## K<sub>2</sub>O<sub>4</sub>W [P-1, no. 2], Nb at the W position (Nb<sub>W</sub>), 1 in 4
r²SCAN results
net spin moment of the cell: 0.999 μB
largest spin moment on one atom: 0.635 μB

## ordered InP<sub>0.5</sub>Sb<sub>0.5</sub> [R3m, no. 160], neutral In monovacancy (V<sub>In</sub>) (next to 1 P and 3 Sb), 32-atom cell
r²SCAN+rVV10 results
remark: doubtful: the moment doesn't fit the electron count, so bands are partly filled on this k-mesh
net spin moment of the cell: 0.704 μB
largest spin moment on one atom: 0.112 μB

## rutile F<sub>2</sub>Mg, Sb at the Mg position (Sb<sub>Mg</sub>), under +1.5% of biaxial strain in the (001) plane, 1 in 8
AM05 results
net spin moment of the cell: 1 μB
largest spin moment on one atom: 0.671 μB

## CdZn3O4 [P3m1], N substituting for O (site 3 of 8), 1 in 24
PBE+D3 results
remark: doubtful: the moment doesn't fit the electron count, so bands are partly filled on this k-mesh
net spin moment of the cell: 0.753 μB
largest spin moment on one atom: 0.324 μB

## ordered In<sub>0.75</sub>Ga<sub>0.25</sub>Se [P3m1, no. 156], P at the Se position (P<sub>Se</sub>) (site 1 of 4), 1 in 16
LDA results
remark: doubtful
net spin moment of the cell: 0.000 μB
largest spin moment on one atom: 0.000 μB

## C<sub>2</sub>SiZr [P3m1, no. 156], vanadium at the Zr position (site 3 of 3), 16.7% V
PBE results
remark: doubtful: the moment doesn't fit the electron count, so bands are partly filled on this k-mesh
net spin moment of the cell: 0.755 μB
largest spin moment on one atom: 0.596 μB

## ordered Cd<sub>0.2</sub>Mg<sub>0.8</sub>S [Cm, no. 8], neutral Mg monovacancy (V<sub>Mg</sub>) (site 2 of 4), 30-atom cell
LDA results
net spin moment of the cell: 1.91 μB
largest spin moment on one atom: 0.234 μB

## Sn3Ge3N8 [R-3m], Cr substituting for Ge (4-fold site), 1 in 6
LDA results
remark: doubtful
net spin moment of the cell: 0.259 μB
largest spin moment on one atom: 0.300 μB

## Ge<sub>2</sub>N<sub>4</sub>Si [Pm, no. 6], O at the N position (O<sub>N</sub>) (site 2 of 8), 12.5% O
LDA results
net spin moment of the cell: 0.984 μB
largest spin moment on one atom: 0.559 μB

## ClCrO [Pmmn, no. 59], neutral native O interstitial (O<sub>i</sub>), 24-atom cell
r²SCAN results
net spin moment of the cell: 24 μB
largest spin moment on one atom: 2.920 μB

## WO3 [P21/c], N substituting for O (site 3 of 3), 4.17% N
PBE results
net spin moment of the cell: 1 μB
largest spin moment on one atom: 0.625 μB

## B<sub>2</sub>CSe [R3m, no. 160], neutral B monovacancy (V<sub>B</sub>) (3-fold site), 28-atom cell
PBE results
remark: doubtful: the moment doesn't fit the electron count, so bands are partly filled on this k-mesh
net spin moment of the cell: 0.778 μB
largest spin moment on one atom: 0.066 μB

## InN<sub>6</sub>Sc<sub>2</sub>Y<sub>3</sub> [P2/m, no. 10], neutral Y monovacancy (V<sub>Y</sub>) (site 1 of 2), 24-atom cell
LDA results
remark: doubtful
net spin moment of the cell: 0.429 μB
largest spin moment on one atom: 0.314 μB

## BaO<sub>3</sub>Ti [Pmm2, no. 25], C at the O position (C<sub>O</sub>) (site 1 of 3), under +1.5% of biaxial strain in the (100) plane, 16.7% C
LAK results
net spin moment of the cell: 2 μB
largest spin moment on one atom: 0.807 μB

## Hg<sub>2</sub>Se<sub>5</sub>TeZn<sub>4</sub> [P3m1, no. 156], Tl at the Hg position (Tl<sub>Hg</sub>) (next to 4 Se), 16.7% Tl
r²SCAN results
net spin moment of the cell: 0.987 μB
largest spin moment on one atom: 0.179 μB

## HfSeTe, I at the Te position (I<sub>Te</sub>) in a sheet, 14.3% I
PW91 results
remark: doubtful
net spin moment of the cell: 0.195 μB
largest spin moment on one atom: 0.011 μB